Computed values

Calculations on CrS<sub>3</sub>Sc (space group No. 148) with DFT-r2SCAN yield a stiffness matrix element C<sub>15</sub> of 2.7 GPa.
With DFT-r2SCAN, we obtain for Ca<sub>8</sub>Pd<sub>3</sub>Pt<sub>2</sub> (space group No. 65) a real permittivity ε′ at 633 nm of -9.2 and an imaginary part of the dielectric function at 633 nm of 13.
With DFT-r2SCAN, we obtain for Ag<sub>2</sub>BiZn (space group No. 123) an electronic DOS at the Fermi energy of 0.28 per eV per atom.
With r²SCAN+U, we obtain for AsCrO<sub>6</sub>Rh (space group No. 163) a magnitude of C<sub>Q</sub>(O) of 6.69 MHz and a highest nuclear quadrupole resonance frequency of oxygen of 1.77 MHz.
With DFT-r2SCAN, we obtain for Al<sub>9</sub>Mg<sub>2</sub>Ni<sub>3</sub> (space group No. 15) a bulk resistivity times mean free path along the axis where the product is largest of 38.6 ×10⁻¹⁶ Ω m².
With r²SCAN+rVV10, we obtain for Br<sub>6</sub>Hg<sub>7</sub>P<sub>4</sub> (space group No. 14) a mean net atomic charge of Hg from Bader analysis of 0.46 e, a mean net atomic charge of P from Bader analysis of -0.03 e and a mean net atomic charge of Br from Bader analysis of -0.52 e.
Calculations on NPtV<sub>3</sub> (space group No. 47) with DFT-r2SCAN yield a ⟨V<sub>Bader</sub>⟩(V) of 10.0 Å^3, a ⟨V<sub>Bader</sub>⟩(Pt) of 21.1 Å^3 and a ⟨V<sub>Bader</sub>⟩(N) of 9.4 Å^3.
With DFT-r2SCAN, we obtain for Ag<sub>2</sub>S<sub>4</sub>Tl<sub>2</sub>U (space group No. 12) a convex hull distance ΔE<sub>hull</sub> of 0.0 meV per atom, an atomization energy per atom of 3.88 eV per atom, a D<sub>calc</sub> of 7.44 g/cm^3 and a heat of formation with spin-orbit effects included of -0.825 eV per atom.
With r²SCAN+rVV10, we obtain for BaMnTe<sub>3</sub>Zn (space group No. 63) a magnitude of C<sub>Q</sub>(Zn) of 5.62 MHz, a highest nuclear quadrupole resonance frequency of zinc of 1.53 MHz, a principal EFG component V<sub>zz</sub> at the Mn site of 1.13 ×10²¹ V/m², a Mn quadrupolar asymmetry parameter η<sub>Q</sub> of 0.04, a magnitude of C<sub>Q</sub>(Mn) of 9.05 MHz and a highest nuclear quadrupole resonance frequency of manganese of 2.71 MHz.
With r²SCAN+rVV10, we obtain for C<sub>9</sub>H<sub>9</sub>NNaO<sub>7</sub>PS (space group No. 2) a convex hull distance ΔE<sub>hull</sub> of 240 meV per atom, an atomization energy per atom of 4.91 eV per atom and a D<sub>calc</sub> of 1.80 g/cm^3.
With DFT-r2SCAN, we obtain for CGaMnMo (space group No. 187) an ε″ (interband, 3 eV) of 19 and an ε″ (interband, 5 eV) of 14.
Calculations on Se<sub>2</sub>Te<sub>4</sub>Ti<sub>3</sub> (space group No. 156) with DFT-HSE06 yield a calculated VBM–CBM gap of 0.00 eV.